Computed values

1. CuAl2AsSe2 (I-4m2, No. 119): DFT-PBEsol me* 0.13 m₀
2. In3P2As (I-4m2, No. 119): SCAN+rVV10 (remark: doubtful: it includes the strain energy of another functional's geometry) energy relative to the P-4m2 ordering with 44% unlike pairs 0.069 meV atom⁻¹
3. gold monoselenide (AuSe) (C2/c, No. 15): DFT-HSE06 computed band gap 0.00 eV [measured: AuSe (β, C2/m): band gap 0.7 eV (bulk)]
4. gold tin antimonide AuSnSb (F-43m, No. 216): DFT-PBEsol volume per atom 25.4 A^3/atom